{"formula": "ordered In2S1.5Se1.5", "sg": "No. 155", "case": "-3.6% biaxial strain in the (10-10) plane, other dimensions held", "xc": "PET-MAD-S 1.6 (machine-learned potential)", "elastic strain energy [meV per atom]": 33.16, "average in-plane stress (σxx + σyy)/2 (tensile > 0) [GPa]": -6.707}
{"formula": "ordered Hg0.25Zn0.75Se0.5Te0.5", "sg": "No. 156", "case": "-1.5% biaxial strain in the (0001) plane", "xc": "PBEsol+U", "elastic strain energy [meV per atom]": 3.603, "average in-plane stress (σxx + σyy)/2 (tensile > 0) [GPa]": -1.468}
{"formula": "HfWTi2O8", "sg": "No. 6", "case": "-4.5% uniaxial strain along [100]", "xc": "SevenNet-0 (machine-learned potential)", "elastic strain energy [meV per atom]": 8.037, "σ_uniaxial (tensile > 0) [GPa]": -4.739}
{"formula": "Cs2FCl", "sg": "No. 166", "case": "+2.4% biaxial strain in the (0001) plane", "xc": "SevenNet-0 (machine-learned potential)", "elastic strain energy [meV per atom]": 3.395, "average in-plane stress (σxx + σyy)/2 (tensile > 0) [GPa]": 0.603}
{"formula": "ordered Sn0.5Si0.25Ge0.25O2", "sg": "No. 47", "case": "-1% biaxial strain in the (001) plane", "xc": "PET-OMAD-S (machine-learned potential)", "elastic strain energy [meV per atom]": 3.972, "average in-plane stress (σxx + σyy)/2 (tensile > 0) [GPa]": -6.212}
{"formula": "ScInAlN3", "sg": "No. 8", "case": "-3.6% biaxial strain in the (001) plane", "xc": "PET-OMAD-S (machine-learned potential)", "elastic strain energy [meV per atom]": 28.11, "average in-plane stress (σxx + σyy)/2 (tensile > 0) [GPa]": -9.936}
{"formula": "MoSe2", "case": "sheet, +1% uniaxial strain along a shortest lattice vector", "xc": "DFT-PBEsol", "elastic strain energy [meV per atom]": 1.010, "uniaxial stress as force per unit width (positive for tension) [N/m]": 1.084}
{"formula": "MoS2", "case": "sheet, -0.8% uniaxial strain in its plane, at right angles to a shortest lattice vector", "xc": "DFT-PBEsol", "elastic strain energy [meV per atom]": 0.817, "uniaxial stress as force per unit width (positive for tension) [N/m]": -1.101}
{"formula": "Pb2TiSnO6", "sg": "No. 107", "case": "-0.8% biaxial strain in the (001) plane", "xc": "MACE-MPA-0 (machine-learned potential)", "remark": "doubtful: it relaxed to a cell whose proportions differ from the given one's by over 8%", "elastic strain energy [meV per atom]": -2.329, "average in-plane stress (σxx + σyy)/2 (tensile > 0) [GPa]": 4.844}
{"formula": "Nb3AsP2", "sg": "No. 5", "case": "+1.6% biaxial strain in the (100) plane", "xc": "PET-OMAD-S (machine-learned potential)", "elastic strain energy [meV per atom]": 7.414, "average in-plane stress (σxx + σyy)/2 (tensile > 0) [GPa]": 4.473}
{"formula": "Ba3Ti2SnO9", "sg": "No. 65", "case": "-3% biaxial strain in the (001) plane, other dimensions held", "xc": "rigid-ion Morse (force field)", "elastic strain energy [meV per atom]": 29.96, "average in-plane stress (σxx + σyy)/2 (tensile > 0) [GPa]": -13.17}
{"formula": "Ta2Nb2AsP3", "sg": "C2", "case": "-3% uniaxial strain along [010]", "xc": "DFT-PBEsol", "elastic strain energy [meV per atom]": 10.48, "σ_uniaxial (tensile > 0) [GPa]": -6.862}